Calculated properties

crystal  case  theory  remark  result
the gas-phase ligand exchange RhCl3 + SiH2Cl2 → RhHCl2 + SiHCl3  -  PBE0-D3(BJ)//ωB97X-D3(BJ)  not checked against measurements; a ground state's spin is unsure  reaction enthalpy at 298 K -119.7 kJ/mol
gas-phase abstraction Rh(MeCp)(chd) + Br → Rh(cyclo[C(CH2)CHCHCHCH])(chd) + HBr  chd: 1,3-cyclohexadiene  PW6B95-D3(BJ)//ωB97X-D3(BJ)  the same calculation in ωB97M-V missed its lab check on transition metals' reaction enthalpies  reaction enthalpy at 298 K 11.5 kJ/mol
gas-phase formation of RuF4I and SiH2FI from RuF5 and SiH2I2 via ligand exchange  -  CCSD(T)//ωB97X-D3(BJ)  not checked against measurements  reaction enthalpy at 298 K -189.9 kJ/mol
gas-phase oxidative addition Rh(EtCp) + H2S → RhH(EtCp)(SH)  -  CCSD(T)//ωB97X-D3(BJ)  the same calculation in ωB97M-V missed its lab check on transition metals' reaction enthalpies  reaction enthalpy at 298 K -233.3 kJ/mol
gas-phase protolysis TaH3Cp2 + PH3 → TaH3(PH2)Cp + CpH  -  PBE0-D3(BJ)//ωB97X-D3(BJ)  the same calculation in ωB97M-V missed its lab check on transition metals' reaction enthalpies  reaction enthalpy at 298 K 206.0 kJ/mol
gas-phase oxidative addition Rh(acac)(cod) + CH4 → RhH(acac)(CH3)(cod)  acac: acetylacetonate, cod: 1,5-cyclooctadiene  PW6B95-D3(BJ)//ωB97X-D3(BJ)  the same calculation in ωB97M-V missed its lab check on transition metals' reaction enthalpies; a species has a lower, rearranged form  reaction enthalpy at 298 K 121.7 kJ/mol
the gas-phase protolysis TiH3Cl + H2 → TiH4 + HCl  -  r²SCAN-D4//ωB97X-D3(BJ)  the same calculation in ωB97M-V missed its lab check on transition metals' reaction enthalpies  reaction enthalpy at 298 K 216.1 kJ/mol
the gas-phase protolysis SiH2I2 + (CH3)3CNH2 → SiH2INHC(CH3)3 + HI  -  PW6B95-D3(BJ)//ωB97X-D3(BJ)  -  reaction enthalpy at 298 K 9.6 kJ/mol
gas-phase formation of RuH3Cl and SiH3Cl from RuH2Cl2 and SiH4 via ligand exchange  -  ωB97M-V//ωB97X-D3(BJ)  not checked against measurements; a species has a lower, rearranged form; a species is a high-lying singlet, not what would really form  reaction enthalpy at 298 K 19.4 kJ/mol; Gibbs energy of reaction at 100 °C and 1 bar 15.9 kJ/mol; Gibbs energy of reaction at 200 °C and 1 bar 14.7 kJ/mol; Gibbs energy of reaction at 300 °C and 1 bar 13.4 kJ/mol; Gibbs energy of reaction at 400 °C and 1 bar 12.1 kJ/mol
the gas-phase protolysis Ga(CH3O)2(CH3) + CH3OH → Ga(CH3O)3 + CH4  -  PW6B95-D3(BJ)//ωB97X-D3(BJ)  -  reaction enthalpy at 298 K -51.7 kJ/mol
gas-phase formation of GaH2F and AlH2F from GaHF2 and AlH3 via ligand exchange  -  ωB97M-V//ωB97X-D3(BJ)  not checked against measurements  reaction enthalpy at 298 K -101.2 kJ/mol; Gibbs energy of reaction at 100 °C and 1 bar -104.6 kJ/mol; Gibbs energy of reaction at 200 °C and 1 bar -105.5 kJ/mol; Gibbs energy of reaction at 300 °C and 1 bar -106.3 kJ/mol; Gibbs energy of reaction at 400 °C and 1 bar -107.1 kJ/mol
Ta(NH2)2Cl3 + NH3 → Ta(NH2)3Cl2 + HCl (gas-phase protonolysis)  -  PBE0-D3(BJ)//ωB97X-D3(BJ)  the same calculation in ωB97M-V missed its lab check on transition metals' reaction enthalpies  reaction enthalpy at 298 K 58.1 kJ/mol
ScBr3 + SiF2 → Sc(SiBrF2)Br2 (insertion, gas phase)  -  ωB97M-V//ωB97X-D3(BJ)  this method missed its lab check on transition metals' reaction enthalpies; a species has a lower isomer; the bond is only partly broken in the product  reaction enthalpy at 298 K -68.8 kJ/mol; Gibbs energy of reaction at 100 °C and 1 bar -9.8 kJ/mol; Gibbs energy of reaction at 200 °C and 1 bar 6.6 kJ/mol; Gibbs energy of reaction at 300 °C and 1 bar 22.9 kJ/mol; Gibbs energy of reaction at 400 °C and 1 bar 39.1 kJ/mol
TiCl4 + SiHCl → Ti(SiHCl2)Cl3 (insertion, gas phase)  -  r²SCAN-D4//ωB97X-D3(BJ)  the same calculation in ωB97M-V missed its lab check on transition metals' reaction enthalpies  reaction enthalpy at 298 K -127.7 kJ/mol
gas-phase formation of Rh(C2H5)(PF3)2 and Al(C2H5)2Cl from RhCl(PF3)2 and Al(C2H5)3 via ligand exchange  -  r²SCAN-D4//ωB97X-D3(BJ)  not checked against measurements  reaction enthalpy at 298 K -109.2 kJ/mol
gas-phase formation of WO(C2H5)F3 and Al(C2H5)2F from WOF4 and Al(C2H5)3 via ligand exchange  -  PBE0-D3(BJ)//ωB97X-D3(BJ)  not checked against measurements  reaction enthalpy at 298 K -75.3 kJ/mol